Simulation summary

When Y3CuSe2 [C2/m] is calculated with r2SCAN, the unscreened plasma frequency is 2.19 eV, the rms band velocity at the Fermi level is 2.68 ×10⁵ m/s, the ρ·λ is 29.7 ×10⁻¹⁶ Ω m², the smallest intraband plasma frequency is 1.87 eV, the largest intraband plasma frequency is 2.34 eV and the resistivity–mean free path product along the best axis is 26.1 ×10⁻¹⁶ Ω m².
We ran r2SCAN on LaMn$_{2}$Si [No. 160] and found that its unscreened plasma frequency is 1.25 eV, its rms band velocity at the Fermi level is 1.47 ×10⁵ m/s, its ρ·λ is 63.4 ×10⁻¹⁶ Ω m², its smallest intraband plasma frequency is 0.71 eV, its largest intraband plasma frequency is 1.45 eV and its resistivity–mean free path product along the best axis is 48.8 ×10⁻¹⁶ Ω m².
We ran r2SCAN on NbVCP [No. 187] and found that its unscreened plasma frequency is 4.09 eV, its rms band velocity at the Fermi level is 4.66 ×10⁵ m/s, its ρ·λ is 14.2 ×10⁻¹⁶ Ω m², its smallest intraband plasma frequency is 4.04 eV, its largest intraband plasma frequency is 4.12 eV and its resistivity–mean free path product along the best axis is 13.7 ×10⁻¹⁶ Ω m².
We ran r2SCAN on Ti$_{2}$Rh$_{2}$Sn [No. 127] and found that its unscreened plasma frequency is 2.59 eV, its rms band velocity at the Fermi level is 4.25 ×10⁵ m/s, its ρ·λ is 33.4 ×10⁻¹⁶ Ω m², its smallest intraband plasma frequency is 2.36 eV, its largest intraband plasma frequency is 3.00 eV and its resistivity–mean free path product along the best axis is 26.3 ×10⁻¹⁶ Ω m².
When Ho2CdGe2 [P4/mbm] is calculated with r2SCAN, the unscreened plasma frequency is 2.98 eV, the rms band velocity at the Fermi level is 5.19 ×10⁵ m/s, the ρ·λ is 30.3 ×10⁻¹⁶ Ω m², the smallest intraband plasma frequency is 2.67 eV, the largest intraband plasma frequency is 3.51 eV and the resistivity–mean free path product along the best axis is 20.3 ×10⁻¹⁶ Ω m².
We ran r2SCAN+rVV10 on ScSnTe [No. 129] and found that its unscreened plasma frequency is 4.76 eV, its rms band velocity at the Fermi level is 6.61 ×10⁵ m/s, its ρ·λ is 16.4 ×10⁻¹⁶ Ω m², its smallest intraband plasma frequency is 2.43 eV, its largest intraband plasma frequency is 5.57 eV and its resistivity–mean free path product along the best axis is 12.7 ×10⁻¹⁶ Ω m².
We ran r2SCAN on Cu$_{7}$Ag [No. 12] and found that its unscreened plasma frequency is 8.54 eV, its rms band velocity at the Fermi level is 10.9 ×10⁵ m/s, its ρ·λ is 7.56 ×10⁻¹⁶ Ω m², its smallest intraband plasma frequency is 8.43 eV, its largest intraband plasma frequency is 8.65 eV and its resistivity–mean free path product along the best axis is 7.44 ×10⁻¹⁶ Ω m².
When LaYRh2In4 [Amm2] is calculated with r2SCAN, the unscreened plasma frequency is 3.66 eV, the rms band velocity at the Fermi level is 5.13 ×10⁵ m/s, the ρ·λ is 19.6 ×10⁻¹⁶ Ω m², the smallest intraband plasma frequency is 3.48 eV, the largest intraband plasma frequency is 3.88 eV and the resistivity–mean free path product along the best axis is 18.1 ×10⁻¹⁶ Ω m².
When ZrNi$_{2}$Sn$_{2}$ [No. 129] is calculated with r2SCAN, the unscreened plasma frequency is 3.81 eV, the rms band velocity at the Fermi level is 4.98 ×10⁵ m/s, the ρ·λ is 17.5 ×10⁻¹⁶ Ω m², the smallest intraband plasma frequency is 3.52 eV, the largest intraband plasma frequency is 3.95 eV and the resistivity–mean free path product along the best axis is 15.6 ×10⁻¹⁶ Ω m².
When Y$_{3}$CBi [No. 127] is calculated with r2SCAN, the unscreened plasma frequency is 3.73 eV, the rms band velocity at the Fermi level is 4.64 ×10⁵ m/s, the ρ·λ is 17.4 ×10⁻¹⁶ Ω m², the smallest intraband plasma frequency is 3.50 eV, the largest intraband plasma frequency is 4.17 eV and the resistivity–mean free path product along the best axis is 13.3 ×10⁻¹⁶ Ω m².
We ran r2SCAN on SrMg$_{3}$Sn$_{2}$ [No. 12] and found that its unscreened plasma frequency is 2.12 eV, its rms band velocity at the Fermi level is 3.70 ×10⁵ m/s, its ρ·λ is 47.3 ×10⁻¹⁶ Ω m², its smallest intraband plasma frequency is 1.51 eV, its largest intraband plasma frequency is 2.69 eV and its resistivity–mean free path product along the best axis is 32.0 ×10⁻¹⁶ Ω m².
We ran r2SCAN on Yb$_{3}$Re$_{2}$O$_{10}$ [No. 12] and found that its unscreened plasma frequency is 0.38 eV, its rms band velocity at the Fermi level is 0.22 ×10⁵ m/s, its ρ·λ is 81.3 ×10⁻¹⁶ Ω m², its smallest intraband plasma frequency is 0.27 eV, its largest intraband plasma frequency is 0.43 eV and its resistivity–mean free path product along the best axis is 62.7 ×10⁻¹⁶ Ω m².
We ran r2SCAN on La$_{2}$PtZn$_{3}$Al$_{4}$ [No. 115] and found that its unscreened plasma frequency is 4.46 eV, its rms band velocity at the Fermi level is 6.14 ×10⁵ m/s, its ρ·λ is 16.3 ×10⁻¹⁶ Ω m², its smallest intraband plasma frequency is 4.04 eV, its largest intraband plasma frequency is 4.65 eV and its resistivity–mean free path product along the best axis is 15.4 ×10⁻¹⁶ Ω m².
We ran r2SCAN on Sc$_{2}$Pd$_{9}$Ag [No. 123] and found that its unscreened plasma frequency is 3.91 eV, its rms band velocity at the Fermi level is 3.30 ×10⁵ m/s, its ρ·λ is 12.7 ×10⁻¹⁶ Ω m², its smallest intraband plasma frequency is 3.40 eV, its largest intraband plasma frequency is 4.14 eV and its resistivity–mean free path product along the best axis is 12.0 ×10⁻¹⁶ Ω m².
We ran r2SCAN+rVV10 on BiAuTe [P3m1] and found that its unscreened plasma frequency is 5.27 eV, its rms band velocity at the Fermi level is 9.05 ×10⁵ m/s, its ρ·λ is 17.3 ×10⁻¹⁶ Ω m², its smallest intraband plasma frequency is 5.22 eV, its largest intraband plasma frequency is 5.36 eV and its resistivity–mean free path product along the best axis is 16.5 ×10⁻¹⁶ Ω m².
We ran r2SCAN on La$_{2}$Ag$_{4}$ZnGa$_{3}$ [No. 115] and found that its unscreened plasma frequency is 4.23 eV, its rms band velocity at the Fermi level is 4.70 ×10⁵ m/s, its ρ·λ is 14.3 ×10⁻¹⁶ Ω m², its smallest intraband plasma frequency is 3.54 eV, its largest intraband plasma frequency is 4.54 eV and its resistivity–mean free path product along the best axis is 12.0 ×10⁻¹⁶ Ω m².